Calculated properties

| Compound | Space group | Case | Method | Compression modulus [GPa] |
|---|---|---|---|---|
| CLa2Mg2Sb2 | I4/mmm | - | DFT-PBEsol | 60 |
| GeRh2SiSr | P4/nmm | - | DFT-HSE06 | 126 |
| BPd2 | P63/mmc | - | DFT-r2SCAN | 174 |
| Na6GeSO8 | I41/amd | - | MACE-MPA-0 (machine-learned potential) | 44 |
| SrMg2Ag2 | I4/mmm | on the lattice of SrMg2Zn2 | PET-OMat-S (machine-learned potential) | 43 |
| Bi2CsFe2 | I4/mmm | - | DFT-PBEsol | 46 |
| AlMoNb2 | P4/mmm | - | PET-OMat-S (machine-learned potential) | 161 |
| As3SiZn2 | Cm | - | MACE-MPA-0 (machine-learned potential) | 53 |
| CaCs2S4Zn2 | C2/m | - | DFT-PBEsol | 32 |
| Ta5W2 | C2/m | - | DFT-PBEsol | 233 |
| Al3CuP2S2 | P-4m2 | on the lattice of CuAl3P2Se2 | DFT-r2SCAN | 61 |
| CuAl5 | P-3m1 | - | DFT-r2SCAN | 101 |